compound; system; theory; remark; log10 of an upper bound on the high-pressure rate constant in s⁻¹ (200 °C); log10 of an upper bound on the high-pressure rate constant in s⁻¹ (300 °C); log10 of an upper bound on the high-pressure rate constant in s⁻¹ (400 °C)
gas-phase reaction TaMe5 → TaMe4 + Me; -; a collision-limit estimate on ωB97M-V//PBE0-D3(BJ); not checked against measurements; -6.2; -1.7; 1.4
gas-phase reaction BCl2(NEtMe) → BCl(NEtMe) + Cl; -; a collision-limit estimate on r2SCAN-D4//PBE0-D3(BJ); not checked against measurements; -36.3; -26.9; -20.4
gas-phase reaction Rh(C5Me5)(cod) → Rh(C5Me5) + cod; cod: 1,5-cyclooctadiene; a collision-limit estimate on r2SCAN-D4//PBE0-D3(BJ); not checked against measurements; -22.5; -14.9; -9.5
gas-phase reaction BiH2Me → BiH2 + Me; -; a collision-limit estimate on ωB97M(2)//PBE0-D3(BJ); not checked against measurements; -5.5; -1.5; 1.3
the gas-phase reaction WO2Cl2 → WOCl2 + O; -; a collision-limit estimate on PBE0-D3(BJ); "not checked against measurements; a ground state's spin is unsure"; -54.5; -41.9; -33.0
the gas-phase reaction [ZnMe(NEt2)]2 → 2 ZnMe(NEt2); -; a collision-limit estimate on r2SCAN-D4//PBE0-D3(BJ); not checked against measurements; 7.4; 9.5; 11.0
the gas-phase reaction TaH5 → TaH4 + H; -; a collision-limit estimate on ωB97M-V//PBE0-D3(BJ); not checked against measurements; -12.4; -7.4; -3.9
gas-phase reaction LaCp2(CF3) → LaCp2 + CF3; -; a collision-limit estimate on ωB97M-V//PBE0-D3(BJ); not checked against measurements; -21.6; -14.7; -9.8